crystal & space group & case & observed & method & remark & result \\
\hline
In3Te2Se2 & R-3m & - & - & rev-vdW-DF2 & - & formation energy -0.36 eV per atom \\
Y$_{4}$CuTe$_{3}$ & Cmmm, #65 & - & - & Boltzmann equation in the hybrid HSE06 & - & share of the lattice thermal conductivity that is tunnelling between modes at 300 K by the Boltzmann equation in HSE06 4.58 %; mean width of the phonons, as a share of their frequency, at 300 K by the Boltzmann equation in HSE06 1.16 % \\
Zr$_{3}$InN & Cmcm, #63 & - & - & phonons alone in r²SCAN, at 300 K & - & mean free path of electrons at 300 K in r2SCAN 5.5 nm \\
Y3Zr2N4 & P-3m1 & wavelength: 633, thickness: 10 & - & GGA-PBEsol & - & redness a* less yellowness b* -42.9 \\
Zr$_{6}$ZnO(1-12) slab & P-1, #2 & - & - & r²SCAN & - & surface energy 1.61 J/m² \\
Bi$_{4}$O$_{4}$Se$_{3}$ & Cm, #8 & - & - & r²SCAN & - & shear modulus 17 GPa; Young's modulus 45 GPa \\
ZnAl$_{2}$O$_{4}$ spinel & - & - & refractive index 1.78 (gahnite, at 589 nm) & r²SCAN, of the electrons alone, at long wavelengths & - & birefringence 0.000; refractive index 1.795 \\
TaVO$_{5}$ & Pnma, #62 & - & - & r²SCAN+rVV10 & - & calculated least direct gap 2.58 eV \\
Sc6N5 & C2/m & - & - & r²SCAN & - & plasma energy in r2SCAN 3.03 eV; resistivity at 300 K of a square wire 8 nm wide in r2SCAN 44.3 μΩ cm; phonon-limited resistivity at 77 K by Ziman's formula in r2SCAN 0.55 μΩ cm; Drude lifetime of the electrons at 300 K in r2SCAN 27.8 fs; rise of the phonon-limited resistivity with temperature at 300 K in r2SCAN 0.520 % per K; ratio of the highest to the lowest resistivity by direction in r2SCAN 1.30 \\
Ag$_{2}$GaCrO$_{4}$ & P2/m, #10 & - & - & r²SCAN+U & without scattering by spins & lattice thermal conductivity along a at 300 K by the Boltzmann equation in r2SCAN+U 18.67 W/(m K); lattice thermal conductivity along b at 300 K by the Boltzmann equation in r2SCAN+U 22.14 W/(m K); lattice thermal conductivity along c at 300 K by the Boltzmann equation in r2SCAN+U 34.92 W/(m K); lattice thermal conductivity in its best direction at 300 K by the Boltzmann equation in r2SCAN+U 36.56 W/(m K); mean lattice thermal conductivity with one isotope of each element at 300 K by the Boltzmann equation in r2SCAN+U 26.18 W/(m K) \\
LaRhSe$_{3}$ & Pnma, #62 & temperature: 300, grain: 10 & - & Boltzmann equation in PET-MAD, on a structure that the potential relaxed and DFT didn't & - & mean lattice thermal conductivity in grains of 10 nm at 300 K by the Boltzmann equation in a learned potential 1.49 W/(m K) \\
Ge$_{2}$Se$_{3}$ & R-3m, #166 & - & Ge2Se3 (amorphous): optical gap 1.8 eV & r²SCAN+D4 & - & calculated band gap 0.00 eV \\
LaIn2Bi & P4/mmm & - & - & r²SCAN+rVV10 & - & shear modulus 24 GPa; Young's modulus 64 GPa \\
MgMo$_{2}$O$_{4}$ & Fd-3m, #227 & temperature: 300, grain: 50, mass of: Mg, mass: 139.0 & - & Boltzmann equation in r²SCAN+U, with Mg's mass set to 139 & without scattering by spins & mean lattice thermal conductivity at 300 K by the Boltzmann equation in r2SCAN+U, with one element's mass changed 23.37 W/(m K); lattice thermal conductivity in its best direction at 300 K by the Boltzmann equation in r2SCAN+U, with one element's mass changed 23.37 W/(m K); lattice thermal conductivity in its worst direction at 300 K by the Boltzmann equation in r2SCAN+U, with one element's mass changed 23.37 W/(m K); ratio of the best direction's lattice thermal conductivity to the worst's at 300 K by the Boltzmann equation in r2SCAN+U, with one element's mass changed 1.00; mean lattice thermal conductivity with one isotope of each element at 300 K by the Boltzmann equation in r2SCAN+U, with one element's mass changed 25.40 W/(m K); lattice thermal conductivity along a at 300 K by the Boltzmann equation in r2SCAN+U, with one element's mass changed 23.37 W/(m K) \\
LiAg$_{3}$O$_{4}$ & P-1, #2 & - & - & r²SCAN & - & bulk modulus 73 GPa \\
WMn$_{2}$B$_{4}$ & Immm, #71 & - & - & r²SCAN & - & net magnetic moment 0.60 μB per atom \\
MnSn$_{4}$ & I4/mmm, #139 & - & - & r²SCAN+rVV10 & - & net magnetic moment 0.69 μB per atom \\
Sc$_{3}$GeN$_{2}$ & P6$_{3}$/mmc, #194 & at: M & - & r²SCAN, harmonic & - & lowest optical phonon at Γ (negative if imaginary) by r2SCAN 77 cm⁻¹; highest phonon at Γ without the LO shift by r2SCAN 560 cm⁻¹; lowest phonon among the waves that double the cell (negative if imaginary) by r2SCAN 42 cm⁻¹; most imaginary phonon (negative, or 0 if there is none) by r2SCAN 0 cm⁻¹; top of the phonon spectrum by r2SCAN 572 cm⁻¹; mean phonon frequency by r2SCAN 316 cm⁻¹ \\
Sc3Ni4Si4 & Immm & - & - & r²SCAN & - & formation energy -0.86 eV per atom \\
Ag$_{3}$In$_{2}$GaSe$_{6}$ & C2, #5 & - & - & HSE & - & calculated band gap 1.09 eV \\
LuZnGaO$_{4}$ & P2/m, #10 & temperature: 600, bands: hse06, carriers: holes, doping: 19 & - & AMSET without the carriers' screening of phonons (r²SCAN's bands fitted to HSE06's, with spin-orbit coupling) & - & Seebeck coefficient with 10¹⁹ holes per cm³ at 600 K by AMSET 558 μV/K; peak power factor with holes at 600 K by AMSET 2.7 μW/(cm K²); peak power factor with holes at 600 K by AMSET along the best axis 4.1 μW/(cm K²); ratio of the best axis's peak power factor with holes at 600 K by AMSET to the worst axis's at that doping 2.3; peak figure of merit with holes at 600 K for an assumed lattice 0.15 \\
Y$_{3}$GaO$_{6}$ & Cmc2$_{1}$, #36 & - & - & r²SCAN, harmonic & - & lowest optical phonon at Γ (negative if imaginary) by r2SCAN 93 cm⁻¹; highest phonon at Γ without the LO shift by r2SCAN 676 cm⁻¹; lowest phonon among the waves that double the cell (negative if imaginary) by r2SCAN 72 cm⁻¹; most imaginary phonon (negative, or 0 if there is none) by r2SCAN 0 cm⁻¹; top of the phonon spectrum by r2SCAN 693 cm⁻¹; mean phonon frequency by r2SCAN 338 cm⁻¹ \\
PdIn$_{2}$(111) slab & Fm-3m, #225 & - & - & r²SCAN & - & work function 4.16 eV \\
Mn$_{2}$Fe$_{4}$Ga$_{2}$C & P4/mmm, #123 & - & - & r²SCAN & - & bulk modulus 127 GPa \\
AgCdAlTe$_{3}$ & Cm, #8 & - & - & r²SCAN & - & net magnetic moment 0.00 μB per atom \\
gamma TiAl(100) slab & - & - & - & r²SCAN & - & work function 4.37 eV \\
Ag2CrO4 & Pnma & - & - & a photodiode's simulation (drift-diffusion, with HSE06's gap and AMSET on r²SCAN's bands) & - & photodiode bandwidth 0.05 GHz; bandwidth-efficiency product 0.05 GHz; saturation current density 2.83 A/cm²; quantum efficiency at 248 nm 100 % \\
YMo$_{2}$Fe$_{5}$Co$_{5}$ & P-1, #2 & - & - & r²SCAN & - & bulk modulus 156 GPa \\
Y$_{2}$Cu$_{2}$Hg & Cmmm, #65 & - & - & r²SCAN & - & shear modulus 29 GPa; Young's modulus 78 GPa \\
ordered HgGe$_{0.5}$Si$_{0.5}$P$_{2}$ & I-4, #82 & - & - & an optimally tuned hybrid with spin-orbit coupling & - & calculated band gap 1.26 eV \\
epsilon-W$_{2}$C & - & - & W2C (hexagonal): density 17.3 g/cm³ (theoretical (fully dense), approximate), cohesive energy 8.44 eV per atom (atomization energy from thermochemical data at 298 K) & r²SCAN & - & density 16.85 g/cm³; energy above competing phases 127 meV/atom; cohesive energy 7.84 eV/atom; states at Fermi level 0.54 per eV per atom \\
Zr$_{2}$ZnIn$_{3}$ & Cmmm, #65 & - & - & r²SCAN+rVV10 & - & bulk modulus 99 GPa \\